rev-vdW-DF2 predicts that an ordered monolayer of the amine C18H39N (R-NH2 → RNH2*, R = octadecyl) on clean rutile SnO₂ (110) surface (packing density 4.66 molecules/nm², 2 per supercell) (remark: sensitive to the slab's thickness; not every molecule is bonded to the surface) has a tail gauche bond count of 0 per cell, an average number of molecule–surface bonds of 0.5 per molecule and a bond length between the molecule's anchoring N atom and the substrate Sn of 2.26 angstrom.

rev-vdW-DF2 predicts that an ordered monolayer of the phosphonic acid C18H39O3P (R-PO(OH)2 → RPO3H* + H*, R = octadecyl, H* on a surface anion) on unmodified ZrO₂(001) in the monoclinic phase (packing density 3.73 molecules/nm², 1 per supercell) (remark: includes a rearrangement of the surface) has a tail gauche bond count of 0 per cell, an average number of molecule–surface bonds of 3 per molecule and a mean bonding distance between oxygen in the molecule and zirconium in the surface of 2.32 angstrom.